DFT results

TiVB in Cmcm; DFT (r2SCAN); quadrupole coupling size (V): 1.19 MHz; highest NQR line (V): 0.232 MHz; field gradient Vzz (B): 0.03 ×10²¹ V/m²
ZrIrZn2 in Pmmn; DFT (r2SCAN); quadrupole coupling size (Zn): 11.4 MHz; highest NQR line (Zn): 3.12 MHz